Computed values

We ran DFT-PBEsol on TiSnSe₄(110) [Imma, #74] (10.4 Å film) and found that its ionization potential is 5.7 eV.